Computed values

Compound	Symmetry	Method	Density of states within about 0.2 eV of the Fermi level [states/eV per atom]
ordered Ir2Ge0.5Si0.5	P-6m2, #187	PW91	0.516
ordered Sn0.5Ge2.5C	P3m1, #156	rev-vdW-DF2	0.389